DFT results

- alpha-Al2O3 in R-3c, C on O's site next to Ca on Al's site, charge -1, spin 1, about C1 symmetry: hybrid DFT (HSE06) spin population summed over all Al atoms 0.13 electrons, spin population summed over all C atoms 1.50 electrons, spin population summed over all Ca atoms 0.06 electrons, spin population summed over all O atoms 0.31 electrons
- amorphous HfO2 with 6.7 F per nm², S atom (bonded to H and C, and to Hf of the surface) of intact adsorbed EtSH, coverage 0.84 per nm²: HSE06 ΔSCF on r2SCAN+rVV10 geometries (remark: not checked against measurements; one small patch, and a learned potential made the glass; the surface is metastable, as it has a lower form) ΔEB(S 2p3/2) relative to S bound to H and C in C₂H₅SH(g) 0.47 eV
- Al substituting for Si near the SiO₂/Al₀.₂₅Ga₀.₇₅N interfaces on both polar faces, 5.7 Å from the N-face Al₀.₂₅Ga₀.₇₅N (000-1) interface (interface 2) into the amorphous SiO₂, bonded to 4 O: hybrid DFT (HSE06) (remark: one site in one model) net spin magnetic moment in charge state +2 1 μB, nearest-neighbor distance of the Al atom, to O, charge state +2 1.689 angstrom, atomic charge of Al in the intrinsic atomic orbital basis, charge state +2 1.44 e, largest atomic Hirshfeld spin population, on O, charge state +2 0.50 μB
- dissociation of SiF₄* into SiF₃* and F* on the Si-terminated Mo₃Si(110) surface precovered with 14.8 Si atoms/nm², cell cross-section 1.35 nm^2: optB88-vdW//rev-vdW-DF2 (remark: the same calculation in rev-vdW-DF2 missed its lab check on clean surfaces' barriers; the surface itself rearranges; the layer rearranges into a higher form than its reference, and a lower one may exist; an adsorbed state may be short-lived; the layer has a lower arrangement that the search missed) Ea of the reverse step, with the products adsorbed apart as the reference 2.00 eV
- the reaction Si2H6* → SiH3SiH2* + H* on Si-terminated tetragonal MoSi2(112) precovered with 4.8 Cl per nm², 1.24 nm² cell: harmonic transition-state theory on rev-vdW-DF2 (remark: this method missed its lab check on clean surfaces' barriers; the surface itself rearranges; the layer rearranges into a higher form than its reference, and a lower one may exist; only an estimate, as no saddle converged) log10(kf/s⁻¹) at 200 °C 8.5, log10(kf/s⁻¹) at 300 °C 9.1, log10(kf/s⁻¹) at 400 °C 9.4, common logarithm of the rate constant of the back reaction in s⁻¹ per site, at 300 °C and unit coverages 5.7
- 4H-silicon carbide in P6₃mc, C(Si)–Ti(Si), 4H structure, complex on a Si k-site and a second Si k-site, net charge -1, spin state S = 1/2, approximate point group C1: PBEsol on HSE06 geometries spin population summed over all C atoms 0.21 electrons, spin population summed over all Si atoms 0.29 electrons, spin population summed over all Ti atoms 0.50 electrons
- CH₃CHI adsorbed on the Ru(0001) surface precovered with 2.0 × 10^14 CH₂CHCHCH₂/cm², cell cross-section 1.02 nm^2: RPBE//rev-vdW-DF2 (remark: the same calculation in rev-vdW-DF2 missed its lab check on clean surfaces; an adsorbed state may be short-lived) energy of formation from CH₄(g), HI(g) and H₂(g) 3.35 eV, change in adsorbate binding energy from the clean surface (positive = weakened, negative = strengthened) 0.02 eV
- Al(C₂H₅)₃F* on Al/Ru-terminated RuAl(110): rev-vdW-DF2 (remark: this method missed its lab check; a bond is so stretched that an adsorbate may be little more than its pieces; some starts fell apart, so it may be short-lived) E_form using solid Al and CH₄, HF and H₂ gases as references 0.89 eV
- the reaction AlH(CH3)2* → Al(CH3)2* + H* on Al/Rh-terminated RhAl(110) precovered with 15.8 Rh per nm², 1.01 nm² cell: rev-vdW-DF2 (remark: this method missed its lab check on clean surfaces' barriers; the clean surface was searched harder than the layer; the clean surface's value is doubtful; the top lies below the separated reactants or products) TS energy shift, covered minus clean surface, gas-referenced -0.79 eV
- a-Ga-Zn-O (cation ratio Ga:Zn = 5:1), O atom (bonded to 2 Ga and 1 Zn at 1.84 to 2.11 Å), sample 4, generated by quenching, no defect introduced: r2SCAN with semicore states (remark: such values missed their lab check; a learned potential made the glass) C_Q (e²qQ/h) of ¹⁷O 3.79 MHz
- second transition state of HF₂⁻-induced Si-Ge bond cleavage, with NH₄⁺ present, in the SiGe cluster model SiH(OH)₂-GeH₃ in aqueous solution, 3 further explicit waters, etchant at 1 mol/L, its parts already together, associative path; at this point: Si-Ge breaks: B3LYP-D4/C-PCM Si-Ge bond distance (bond to the leaving group) 3.061 angstrom, imaginary frequency (absolute value) 107 cm⁻¹
- SiO₂ on pseudomorphic Si₀.₅Ge₀.₅(001) with the in-plane lattice constant of Si, Si dangling bond (backed by two Si and one Ge, a centre of the Pb family) with added OH near the interface, d_int = 0.9 Å (in Si₀.₅Ge₀.₅, from interface #1): hybrid DFT (HSE06) (remark: one site in one model; the site was built around H, so may be tight; a lower structure may be missing; includes a wider rearrangement of the stack; not checked against measurements) Eb (positive if bound) relative to an isolated OH radical at fixed charge 0 4.84 eV, OH binding energy (positive = bound), free-radical reference, Fermi level at the top of the Si₀.₅Ge₀.₅ valence band 4.84 eV, binding energy of OH relative to the free radical (positive = bound), Fermi energy at the Si₀.₅Ge₀.₅ gap centre 4.77 eV, OH dissociation energy to the free OH radical, Fermi level at the conduction-band edge of Si₀.₅Ge₀.₅ 4.40 eV